First-principles data

When AgCu intermetallic (space group P4/mmm) is calculated with RPA@PBEsol (remark: doubtful: it includes the strain energy of another functional's geometry), the E_f is 0.08 eV atom⁻¹. We ran SevenNet-0+D3(BJ) (machine-learned potential) on Rb₂SiSb₂ (space group Ibam) and found that its E_f is -0.32 eV atom⁻¹.